Simulation summary

initially bare Mo(110), then modified (added Cl: 10.7 per nm²), recoil ejection of Cl from the surface, kick along the outward normal to the Cl atom, which has 1 Cl-Mo bond to the surface and is outermost, 0.84 nm² cell at 0 K, one trajectory after a recoil of 3.488 eV / r2SCAN molecular dynamics / upward displacement of the Cl atom at 13.78 fs 0.58 Å / upward displacement of the Cl atom at 25.92 fs 1.02 Å / upward displacement of the Cl atom at 43 fs 1.55 Å / upward displacement of the Cl atom at 63.5 fs 2.08 Å / upward displacement of the Cl atom at 83.49 fs 2.53 Å / upward displacement of the Cl atom at 110.01 fs 3.06 Å
rearranged form of bare β-Ga2O3(010), then modified (O replaced by 2 Cl: 0.7 per nm²), recoil ejection of Cl from the surface, kick along the outward normal to the Cl atom, which has 2 Cl-Ga bonds to the surface and is outermost, 1.37 nm² cell at 0 K, one trajectory after a recoil of 5.854 eV / r2SCAN molecular dynamics / upward displacement of the Cl atom at 9.45 fs 0.52 Å / upward displacement of the Cl atom at 20.18 fs 1.05 Å / upward displacement of the Cl atom at 32.43 fs 1.58 Å / upward displacement of the Cl atom at 44.01 fs 2.02 Å / upward displacement of the Cl atom at 59.67 fs 2.54 Å / upward displacement of the Cl atom at 77.21 fs 3.04 Å
chlorinated m-HfO2(-111) with 2.3 terminal Cl and 6.9 bridging Cl per nm², recoil ejection of Cl from the surface, kick 50° from the outward normal at a random open azimuth to the Cl atom, which has 1 Cl-Hf bond to the surface and is outermost, 1.31 nm² cell at 0 K, one trajectory after a recoil of 9.236 eV / r2SCAN molecular dynamics / upward displacement of the Cl atom at 11.64 fs 0.51 Å / upward displacement of the Cl atom at 25.7 fs 1.05 Å / upward displacement of the Cl atom at 39.38 fs 1.52 Å / upward displacement of the Cl atom at 55.43 fs 2.01 Å / upward displacement of the Cl atom at 73.83 fs 2.52 Å / upward displacement of the Cl atom at 94.5 fs 3.04 Å
rearranged form of amorphous Si3N4 with NH2 and NH, then modified (added HCl: 3.4 per nm²), recoil ejection of Cl from the surface, kick along the outward normal to the Cl atom, which has no covalent bonds to the surface and lies 1.36 Å below the highest atom, 1.16 nm² cell at 0 K, one trajectory after a recoil of 5.67 eV / r2SCAN molecular dynamics (remark: a learned potential made the glass) / upward displacement of the Cl atom at 10.3 fs 0.57 Å / upward displacement of the Cl atom at 19.3 fs 1.05 Å / upward displacement of the Cl atom at 28.3 fs 1.52 Å / upward displacement of the Cl atom at 38.8 fs 2.05 Å / upward displacement of the Cl atom at 49.3 fs 2.55 Å / upward displacement of the Cl atom at 59.8 fs 3.04 Å